Simulation summary

WC predicts that Sc6CoNiIn4 (space group I4/mmm) (remark: doubtful: it includes the strain energy of another functional's geometry) has an alloy formation enthalpy from the P4/mmm parent compounds Sc3CoIn2 and Sc3NiIn2 of 0.883 meV/atom.